Simulation summary

We ran the study of adsorption in HSE06 (starting from r²SCAN's structures) on an orthorhombic NbMoB3(010) slab (Cmcm) and found that its E_ads of CO (HSE06) is -2.09 eV.